Computed values

formula  symmetry  case  theory  remark  result
ZnSnO₃  R3c  +0.75% uniaxial deformation along [0001]  PBE  -  E_strain 0.312 meV per atom; uniaxial stress (tension positive) 1.351 GPa
Mo₂SSeTe₂  P3m1  under biaxial strain of +1.5% in the (0001) plane  SevenNet-0+D3(BJ) (machine-learned potential)  -  E_strain 5.720 meV per atom; average in-plane stress (tensile positive) 2.799 GPa
zinc-blende GaAs  F4̄3m  under biaxial strain of -2% in the (001) plane  rev-vdW-DF2  -  E_strain 6.631 meV per atom; average in-plane stress (tensile positive) -2.323 GPa
WMoTe₄  C2/m  +1.5% uniaxial deformation along [010]  rev-vdW-DF2  -  E_strain 2.001 meV per atom; uniaxial stress (tension positive) 1.700 GPa
Hf₃ZrO₈  Amm2  under biaxial strain of -0.75% in the (001) plane  PET-OMat-S+D3(BJ) (machine-learned potential)  -  E_strain 2.277 meV per atom; average in-plane stress (tensile positive) -4.436 GPa
Si₅Ge₄Sn  R3m  under biaxial strain of +1.6% in the (0001) plane  PET-OMAD-S (machine-learned potential)  -  E_strain 5.302 meV per atom; average in-plane stress (tensile positive) 2.335 GPa
rock-salt CsCl  Fm-3m  -1% uniaxial strain along [111]  CHGNet 0.3.0 (machine-learned potential)  -  E_strain 0.155 meV per atom; uniaxial stress (tension positive) -0.106 GPa
In₂BAlN₄  I4̄  under biaxial strain of -1% in the (001) plane  r²SCAN  -  E_strain 1.860 meV per atom; average in-plane stress (tensile positive) -2.712 GPa
1T-PtS₂  -  under biaxial strain of -1.2% in the (0001) plane  GFN1-xTB (tight binding)  -  E_strain 0.339 meV per atom; average in-plane stress (tensile positive) -0.138 GPa
Li2O  Fm-3m  +1.2% biaxial strain in the (110) plane  rigid-ion Morse (force field)  -  E_strain 1.601 meV per atom; average in-plane stress (tensile positive) 2.566 GPa
CaSO₄  F4̄3m  -0.5% uniaxial deformation along [001]  MACE-MPA-0+D3(BJ) (machine-learned potential)  -  E_strain 0.013 meV per atom; uniaxial stress (tension positive) -0.035 GPa
MnP-type FeP  Pnma  under biaxial strain of -2% in the (001) plane  PET-OMat-S (machine-learned potential)  not the ground state  E_strain 11.38 meV per atom; average in-plane stress (tensile positive) -8.339 GPa
InNaO  P4/mmm  (001) in-plane biaxial strain of +1%, no out-of-plane cell relaxation  PET-OMat-S (machine-learned potential)  -  E_strain 0.994 meV per atom; average in-plane stress (tensile positive) 0.869 GPa
orthorhombic ZnGeN₂  -  +1.5% [001]/[010] shear strain  PET-OMAD-S (machine-learned potential)  -  E_strain 0.656 meV per atom; shear stress σ_s 1.244 GPa
rock-salt PbSe  Fm-3m  -2% biaxial strain in the (001) plane  PBEsol  -  E_strain 11.40 meV per atom; average in-plane stress (tensile positive) -3.345 GPa
CuAu-ordered AlGaN₂  -  under biaxial strain of -2% in the (001) plane  LDA  -  E_strain 8.063 meV per atom; average in-plane stress (tensile positive) -5.907 GPa
CdZn3O4  Pm  +3% biaxial strain in the (001) plane  PET-MAD-S 1.6 (machine-learned potential)  -  E_strain 11.03 meV per atom; average in-plane stress (tensile positive) 4.650 GPa
Sr₃NbRu₂O₉  Cmmm  under biaxial strain of +1% in the (001) plane  MACE-MPA-0 (machine-learned potential)  -  E_strain 1.944 meV per atom; average in-plane stress (tensile positive) 2.354 GPa
AgAl  R-3m  +2.4% uniaxial strain along [0001]  EAM (force field)  doubtful: it relaxed to a cell whose proportions differ from the given one's by over 8%  E_strain 2.636 meV per atom; uniaxial stress (tension positive) 1.976 GPa
C40 VSi2  P6422  -4.5% biaxial strain in the (10-10) plane  PET-OMat-S (machine-learned potential)  -  E_strain 78.31 meV per atom; average in-plane stress (tensile positive) -23.20 GPa
NaAuBr3  C2/m  +3.38% shear strain between [001] and [010]  PBE  -  E_strain 0.473 meV per atom; shear stress σ_s 0.144 GPa
Fe2CoNi  P2/m  -1% uniaxial strain along [010]  EAM (force field)  -  E_strain 0.466 meV per atom; uniaxial stress (tension positive) -1.289 GPa
FePtCo₆  P4/mmm  +5.4% [001]/[100] shear strain  EAM (force field)  -  E_strain 10.57 meV per atom; shear stress σ_s 5.527 GPa
BaS  P6₃/mmc  +0.8% uniaxial deformation along [11̄00]  PET-OMat-S (machine-learned potential)  -  E_strain 0.357 meV per atom; uniaxial stress (tension positive) 0.423 GPa
Mg2SnGeO6  Cm  +1.6% biaxial strain in the (100) plane  MACE-MPA-0 (machine-learned potential)  -  E_strain 3.384 meV per atom; average in-plane stress (tensile positive) 2.740 GPa
trigonal Se  P3221  -3.6% biaxial strain in the (0001) plane  PBE+D3(BJ)  -  E_strain 7.536 meV per atom; average in-plane stress (tensile positive) -1.444 GPa
ZrWC  P3m1  (112̄0) in-plane biaxial strain of -2.25%, no out-of-plane cell relaxation  CHGNet 0.3.0 (machine-learned potential)  -  E_strain 22.46 meV per atom; average in-plane stress (tensile positive) -11.07 GPa
InGa₃Al₂P₆  P4̄m2  under biaxial strain of -2% in the (110) plane  PET-OMat-S (machine-learned potential)  -  E_strain 6.681 meV per atom; average in-plane stress (tensile positive) -2.526 GPa
Ni  Fm3̄m  under biaxial strain of +2.4% in the (111) plane  EAM (force field)  -  E_strain 13.56 meV per atom; average in-plane stress (tensile positive) 7.724 GPa
Ga₃P₂As  P3m1  under biaxial strain of +1.6% in the (0001) plane  CHGNet 0.3.0+D3(BJ) (machine-learned potential)  -  E_strain 2.903 meV per atom; average in-plane stress (tensile positive) 1.165 GPa
PbSnO₂  -  freestanding sheet, +0.75% uniaxial strain along the shortest lattice vector  revPBE  -  E_strain -0.004 meV per atom; 2D uniaxial stress σ (positive in tension) -0.002 N/m
Sn₄SiGe₃  P3m1  (0001) in-plane biaxial strain of +3%, no out-of-plane cell relaxation  GFN1-xTB (tight binding)  -  E_strain 22.57 meV per atom; average in-plane stress (tensile positive) 3.970 GPa